First-principles data

Task: estimate the r2SCAN result for an InAl3P2As2(010) slab [Cm, #8] (6.0 Å film).
Answer: conduction band minimum below the vacuum level 4.84 eV

Q: What does r2SCAN give for a neutral S-site vacancy (site 1 of 2) in orthorhombic BaCu2S2 (40-atom cell)?
A: The average outward displacement of the defect's nearest neighbors is -0.693 angstrom and the maximum host-atom displacement is 1.143 angstrom.

Q: What does r2SCAN+rVV10 give for Li substituting for Pd (4-fold site) in La2Pd3CuAl4 [P-4m2, #115] (1 in 12)?
A: The energy of substitution is 1.76 eV.

Q: What does PBEsol give for Zr2Sc16As6P9S3 [P1] (close pair) (remark: doubtful: the reference from which the result counts may be unsound)?
A: The pair interaction energy (negative = attractive) is -0.197 eV.

Task: estimate the optB88-vdW result for a neutral Hf-site vacancy in Hf2PdH2 [I4/mmm, #139] (25-atom cell, from the pure elements) (remark: doubtful: it includes the strain energy of another functional's geometry).
Answer: energy of formation 1.55 eV

Q: What does r2SCAN+SOC give for Cd substituting for In (next to 4 Sb) in In3NSb2 [I-4m2, #119] (1 in 15)?
A: The electronic DOS in a window of about ±0.4 eV centered on the Fermi energy is 0.246 states/eV per atom.

Q: What does HSEsol give for Ba substituting for La (next to 2 Ge and 1 In) in La4InGe [P2_1/m, #11] (1 in 16)?
A: The electronic DOS in a window of about ±0.4 eV centered on the Fermi energy is 0.823 states/eV per atom.

Task: estimate the r2SCAN+rVV10 result for Ag2PdO2 [C2/m, #12] (remark: doubtful: it includes the strain energy of another functional's geometry).
Answer: enthalpy of formation -0.32 eV atom⁻¹

Q: What does LDA give for a neutral H interstitial in WSTe [P-6m2] (24-atom cell) (remark: doubtful)?
A: The net spin magnetization integrated over the cell is 0.011 μB and the largest single-site spin moment (m_max) is 0.002 μB.

Q: What does HISS give for the (10-10) surface of Cs2BiF6 [P-3m1] (22.4 Å film)?
A: The computed bandgap energy is 0.00 eV.

Q: What does PET-MAD-S 1.6 (machine-learned potential) give for a Tl5BiTe4(110) slab [C2/m, #12] (8.8 Å film)?
A: The surface energy is 0.24 J m⁻².

Q: What does r2SCAN give for a CaRuCoSi2(100) slab [I-4m2, #119] (6.0 Å film)?
A: The computed bandgap energy is 0.00 eV.

Task: estimate the HLE16 result for KLiCrO4 [I-4, #82] (remark: doubtful).
Answer: orientationally averaged effective hole mass (harmonic average) 8.404 m₀

Task: estimate the r2SCAN result for an YPd2Au8(100) slab [C2/m, #12] (7.2 Å film).
Answer: work function 4.74 eV

Q: What does HSE06 give for a neutral K-site vacancy (8-fold site) in K4CdCl6 [R-3c, #167] (44-atom cell) (remark: doubtful: the k-mesh, or the interpolation on it, may be too coarse)?
A: The computed width of the largest electronic gap close to E_F is 5.287 eV and the computed E_LUMO − E_HOMO is 0.081 eV.

Q: What does PET-MAD-S 1.6 (machine-learned potential) give for Cu substituting for Au (site 1 of 3) in Y4PtAu3 [Pmm2, #25] (1 in 12)?
A: The energy of substitution is 1.31 eV.

Q: What does r2SCAN give for a neutral As-on-Sb antisite defect (site 2 of 3) in InGa5AsSb5 [P2, #3] (24-atom cell)?
A: The average outward displacement of the defect's nearest neighbors is -0.122 angstrom and the maximum host-atom displacement is 0.128 angstrom.

Q: What does PET-OMAD-S (machine-learned potential) give for Al substituting for Si in LaV2Si2C [P4/mmm] (1 in 8)?
A: The energy of substitution is 0.87 eV.

Q: What does PET-MAD-S 1.6 (machine-learned potential) give for a neutral Sn-site vacancy in Hf2ZrSn2Se10 [P-1, #2] (30-atom cell, from the pure elements) (remark: doubtful: it includes the strain energy of another functional's geometry)?
A: The energy of formation is 3.71 eV.

Task: estimate the HSE06 result for LiRuO3 [C2/m, #12].
Answer: electronic DOS in a window of about ±0.4 eV centered on the Fermi energy 0.261 states/eV per atom

Task: estimate the PET-OMat-S (machine-learned potential) result for MoRu2Al [P4/mmm, #123].
Answer: enthalpy of formation -0.35 eV atom⁻¹

Q: What does r2SCAN give for the (100) surface of LaRh2Si2N [I4/mmm] (6.0 Å film)?
A: The electronic DOS in a window of about ±0.2 eV centered on the Fermi energy is 0.558 states/eV per atom.

Q: What does HSE06 give for a Mg2ZnTe3(010) slab [Cc, #9] (13.4 Å film)?
A: The average nearest-neighbor distance ⟨d_NN⟩ is 2.679 angstrom, the film thickness (nucleus to nucleus) is 11.72 angstrom and the shortest interatomic contact is 2.593 angstrom.

Q: What does HSEsol give for La8P4Se2S [C2/m]?
A: The volume is 28.2 Å³/atom.

Task: estimate the PBEsol result for a CrIr(100) slab [Pmma, #51] (10.4 Å film).
Answer: surface energy 2.94 J m⁻²

Q: What does r2SCAN+SOC give for Y2Sc2Ge2N [I4/mmm]?
A: The electronic DOS in a window of about ±0.4 eV centered on the Fermi energy is 0.613 states/eV per atom.

Task: estimate the rigid-ion Morse (force field) result for Ba2GeO4 [Ama2, #40].
Answer: volume 18.7 Å³/atom

Q: What does MACE-MPA-0 (machine-learned potential) give for Mn2Al5Ga [Pnnm, #58]?
A: The volume is 16.1 Å³/atom.

Experimentally, BiO2 (monoclinic, C2/c) has an optical gap of 2.0 eV (powder, UV-Vis diffuse reflectance).
Task: estimate the PBEsol result for BiO2 [Pnna, #52].
Answer: computed width of the largest electronic gap close to E_F 1.180 eV and computed E_LUMO − E_HOMO 1.180 eV

Task: estimate the r2SCAN result for ZnCdTaN3 [C2/m, #12].
Answer: volume 11.6 Å³/atom

Q: What does PBEsol give for an Ag2CuSnTe4(100) slab [I-42m, #121] (9.2 Å film)?
A: The work function is 4.82 eV.

Q: What does PBEsol give for Se substituting for P in Ba2P [Cmce, #64] (1 in 8)?
A: The a-axis lattice constant is 4.562 angstrom, the b-axis lattice constant is 7.829 angstrom, the length of lattice vector c is 15.97 angstrom, the mean distance between the dopant and its 6 nearest neighbours is 3.218 angstrom and the per-atom volume change ΔV/V_0 is -0.788 %.